Computed values

LAK gives the Al2GaIn2P5 (11-20) surface (#160) (slab thickness = 4.0 Å) an EA of 3.5 eV.
PBE+D3(BJ) gives HfZrBr8 (P2) (remark: doubtful) a direction-averaged hole mass m_h (harmonic mean) of 1.311 mₑ.
PBEsol predicts that Al4CuRu (#166) has an electronic DOS in a window of about ±0.2 eV centered on the Fermi energy of 0.377 states/eV per atom.
PBEsol predicts that BiSbTe (#156) has a compression modulus of 42 GPa.
PBEsol gives the Al2CoRh (1 1 0) surface (#123) (slab thickness = 4.2 Å) (remark: doubtful: it includes the strain energy of another functional's geometry) a surface energy per unit area of 2.4 J m⁻².
PBEsol gives the GeIrPtSi (0 1 0) surface (#11) (slab thickness = 3.6 Å) a mean NN distance of 2.356 Å, a vertical distance between the film's topmost and bottommost nuclei of 3.007 Å and a minimum interatomic distance of 2.317 Å.
PBEsol gives the beta1-NiZn (1 1 0) surface (#123) (slab thickness = 11.3 Å) a work function φ of 4.6 eV.
PBEsol predicts that the MnP-type NiSi (0 0 1) surface (slab thickness = 8.3 Å) has an electronic DOS in a window of about ±0.2 eV centered on the Fermi energy of 0.497 states/eV per atom.